With r²SCAN+rVV10, we obtain for tetragonal Ba1 Ge1 Li2 Se4 [No. 121] a net magnetic moment of 0.00 μB per atom.
Calculations on CaNi4In6 [I-42m] with r2SCAN yield a net magnetic moment of 0.00 μB per atom.
Calculations on delafossite copper gallium oxide with r²SCAN+U+rVV10 yield a net magnetic moment of 0.00 μB per atom.
Calculations on orthorhombic ordered InAs<sub>0.25</sub>P<sub>0.75</sub> [No. 38] with r²SCAN+rVV10 yield a net magnetic moment of 0.00 μB per atom.
With r2SCAN, we obtain for PbFCl-type zirconium oxysulfide a net magnetic moment of 0.00 μB per atom.
With r2SCAN, we obtain for hexagonal N1 Sc2 Zn1 [No. 194] a net magnetic moment of 0.00 μB per atom.
Calculations on FeH [Fm-3m] with r2SCAN yield a net magnetic moment of 1.27 μB per atom. Measurements on FeH (ε' (double hcp), P63/mmc) find a saturation moment per atom of 1.1 μB (0 K, approximate, x about 1).
Calculations on Sc5Ru4Pb [R-3m] with r2SCAN yield a net magnetic moment of 0.00 μB per atom.